Computed values

- LaAu2ZnAl [I-4m2]: DFT (r2SCAN) density of states within about 0.2 eV of the Fermi level 0.644 states/eV per atom
- CaPdNiP<sub>2</sub> [I-4m2, tetragonal], (100) slab, 8.0 Å thick: DFT (LDA) density of states within about 0.2 eV of the Fermi level 0.423 states/eV per atom
- Zr<sub>2</sub>NbBi [P4/mmm, tetragonal], (110) slab, 15.5 Å thick: DFT (PBEsol) density of states within about 0.2 eV of the Fermi level 0.773 states/eV per atom
- FeAl<sub>6</sub>Si<sub>2</sub> [P-62m, hexagonal]: BEEF-vdW density of states within about 0.2 eV of the Fermi level 0.321 states/eV per atom
- RuPtNi<sub>3</sub>Al<sub>5</sub> [P4mm, tetragonal], (110) slab, 8.4 Å thick: DFT (r2SCAN) density of states within about 0.2 eV of the Fermi level 0.501 states/eV per atom
- CrTi<sub>2</sub>Te<sub>4</sub> [C2/m, monoclinic]: DFT (r2SCAN) density of states within about 0.2 eV of the Fermi level 0.745 states/eV per atom, spin polarisation near the Fermi level 7.63 %, largest spin moment on one atom 3.427 μB
- ScIr<sub>2</sub>Ga<sub>4</sub> [R-3m, rhombohedral], (0001) slab, 20.7 Å thick: vdW-DF-cx density of states within about 0.2 eV of the Fermi level 0.501 states/eV per atom
- Hf<sub>2</sub>NiSi<sub>2</sub> [C2/m, monoclinic]: DFT (PBEsol) density of states within about 0.2 eV of the Fermi level 0.543 states/eV per atom, shear modulus (Hill average) 90.92 GPa, Young's modulus (Hill average) 232.7 GPa, Poisson's ratio (Hill average) 0.280, longitudinal speed of sound in a polycrystal 5.382 km/s, transverse speed of sound in a polycrystal 2.975 km/s
- HfNi<sub>2</sub>As<sub>2</sub> [P-3m1, trigonal]: HISS density of states within about 0.2 eV of the Fermi level 0.324 states/eV per atom
- Nb<sub>5</sub>Ru<sub>6</sub>Pd [Immm, orthorhombic], (001) slab, 19.1 Å thick: DFT (PBEsol) density of states within about 0.2 eV of the Fermi level 0.723 states/eV per atom
- Mg<sub>3</sub>Sc<sub>4</sub>Rh [P4/mmm, tetragonal]: DFT (r2SCAN) density of states within about 0.2 eV of the Fermi level 0.813 states/eV per atom, largest spin moment on one atom 0.234 μB
- ZrNiGe [Pnma, orthorhombic], (001) slab, 3.6 Å thick: DFT (LDA) density of states within about 0.2 eV of the Fermi level 0.972 states/eV per atom
- ZrNb<sub>2</sub>CrC<sub>4</sub> [R3m, rhombohedral], (11-20) slab, 7.9 Å thick: DFT (PBEsol) density of states within about 0.2 eV of the Fermi level 0.414 states/eV per atom, largest spin moment on one atom 0.000 μB
- YNiCu [Pmma], (110) surface, 9.4 Å film: DFT (PBEsol) (remark: doubtful) density of states within about 0.2 eV of the Fermi level 0.618 states/eV per atom
- Ti<sub>3</sub>CoS<sub>6</sub> [R-3, rhombohedral], (11-20) slab, 11.5 Å thick: rev-vdW-DF2 density of states within about 0.2 eV of the Fermi level 0.535 states/eV per atom
- TaRu<sub>3</sub>Si<sub>2</sub> [P4/mmm, tetragonal], (110) slab, 8.2 Å thick: EV93 density of states within about 0.2 eV of the Fermi level 0.544 states/eV per atom
- CoPt<sub>3</sub> [I4/mmm, tetragonal], (100) slab, 5.7 Å thick: WC density of states within about 0.2 eV of the Fermi level 1.523 states/eV per atom, largest spin moment on one atom 2.126 μB
- SrCoRuGe<sub>2</sub> [I-4m2, tetragonal], (100) slab, 4.1 Å thick: PBEsol+SOC density of states within about 0.2 eV of the Fermi level 0.990 states/eV per atom, largest spin moment on one atom 1.218 μB, largest orbital moment on one atom, in size 0.110 μB
- MgSc6Ir5 [Immm], (001) surface, 20.6 Å film: r2SCAN+SOC density of states within about 0.2 eV of the Fermi level 0.497 states/eV per atom
- AlB<sub>2</sub> [P6/mmm, hexagonal], (10-11) slab, 10.2 Å thick: r2SCAN+D3(BJ)-ATM density of states within about 0.2 eV of the Fermi level 0.085 states/eV per atom
- Y<sub>3</sub>Cu<sub>2</sub> [Cmmm, orthorhombic], (100) slab, 8.9 Å thick: hybrid DFT (HSE06) density of states within about 0.2 eV of the Fermi level 0.711 states/eV per atom
- Pd<sub>3</sub>Sn<sub>4</sub> [R-3m, rhombohedral], (10-11) slab, 7.3 Å thick: DFT (r2SCAN) (remark: doubtful) density of states within about 0.2 eV of the Fermi level 0.414 states/eV per atom
- MgZr2As2 [P4/mbm]: HSE03 density of states within about 0.2 eV of the Fermi level 0.256 states/eV per atom
- La3Cu [Imm2]: BEEF-vdW density of states within about 0.2 eV of the Fermi level 1.253 states/eV per atom, mean Fermi velocity 2.379 10⁵ m/s